When CdInPS in R3m is calculated with DD-RSH-CAM with spin-orbit coupling, the theoretical excess of the least direct gap over the band gap by DD-RSH-CAM is 0.00 eV.
When rocksaline MgMoN2 is calculated with DFT-r2SCAN, the density is 6.39 g/cm³, the energy above competing phases is -222 meV/atom and the cohesive energy is 5.30 eV/atom.
When the (110) surface plane of MgGa2Te4 (magnesium gallium telluride) in I-4, #82 is calculated with r2SCAN+rVV10 (remark: may be polar), the surface energy is 0.57 J/m².
When the (010) surface plane of barium metatantalate in Pmc21, #26 is calculated with DFT-r2SCAN, the surface energy is 0.88 J/m².
We ran DFT-r2SCAN on the (10-14) surface plane of ordered GeTe0.5Se0.5 in R-3m, #166 and found that its ionization potential is 4.46 eV.
We ran HSEsol on CaZrGeO5 in P-1, #2 and found that its theoretical band gap is 5.70 eV.
When the (210) surface plane of intermetallic Nb5GaSn2 in I4/mcm, #140 is calculated with r2SCAN+rVV10, the surface energy is 2.31 J/m².
We ran r2SCAN+rVV10 on ZnGaPS in R3m and found that its volume is 19.8 Å³ per atom.